Calculated properties

Crystal & Symmetry & Case & Theory & Remark & Result \\
\hline
lanthanum iridium rhodium antimonide LaIrRhSb2 & P4/nmm & (100) face, 4.6 Å thick film & vdW-DF-cx & doubtful: it includes the strain energy of another functional's geometry & surface energy per unit area 0.97 J m-2 \\
Sr-Co-Ga compound SrCo2Ga9 & P6/mmm & point defect Fe_Co, 1 in every 4 substituted & r2SCAN+SOC & - & DOS near EF (about ±0.4 eV) 0.227 states/eV per atom \\
WCo2Ni & - & (100) film, about 9 Å thick ({110} on the underlying tetragonal axes) & optB86b-vdW & - & DOS near EF (about ±0.2 eV) 1.417 states/eV per atom \\
YAu6Al & C2/m & (010) surface, 4.3 Å film & HSE & doubtful: it includes the strain energy of another functional's geometry & surface energy per unit area 0.89 J m-2 \\
bismuth indium telluride BiIn3Te6 & - & ultrathin sheet & HSE & - & CBM depth below vacuum 4.22 eV \\
tetragonal calcium disilicide & - & point defect Ba_Ca, 1 in every 10 substituted & r²SCAN & - & DOS near EF (about ±0.4 eV) 0.269 states/eV per atom \\
Sc-Ti-Ru compound ScTi2Ru3 & P4/mmm & neutral point defect V_Ru (next to 6 Ru and 8 Ti), 54-atom supercell & r²SCAN & - & average outward breathing displacement of the defect's nearest neighbours -0.015 angstrom; displacement d_max of the most displaced host atom 0.040 angstrom \\
BaCdPBr & R3m & - & rev-vdW-DF2 & - & volume 30.6 Å³ per atom \\